compound & space group & theory & computed energy band gap [eV] \\
\hline
ScIn2AlN4 & C2/m & mBJ & 2.53 \\